crystal  symmetry  case  theory  remark  result
rhombohedral Al₄BAs₅  R3m, rhombohedral  Va_{Al}⁰ (site 3 of 4), supercell size: 40 atoms, reference: pure elements  DFT-LDA  doubtful: it includes the strain energy of another functional's geometry  formation energy 3.6 eV
C15 V₂Zr  -  Sc_{Zr}, 1 out of 8  DFT (PBEsol)  -  substitution energy 0.7 eV
SnGe3SSe3  Pm  neutral Sn-on-Se antisite (next to 3 Ge), 32-atom cell  PBE+rVV10L  -  calculated gap between filled and empty levels 0.088 eV
NiAs-type CrSb  -  (10-10) facet, 10.4 Å thick film  PET-OMat-S (machine-learned potential)  -  surface energy 0.9 J/m²
orthorhombic Al₃InP₂Sb₂  Pmm2, orthorhombic  -  DFT (PBE)  -  bulk modulus 58 GPa
AlScY₂O₆  -  (11-20) film, film thickness ~8 Å  r2SCAN meta-GGA  -  ionization potential 6.3 eV
sinoite (Si₂N₂O)  -  (010) facet, 11.1 Å thick film  DFT (PBEsol)  -  electron affinity 3.6 eV
InTlS₂-II  -  (11-20) facet, 7.7 Å thick film  WC  -  electron affinity 4.5 eV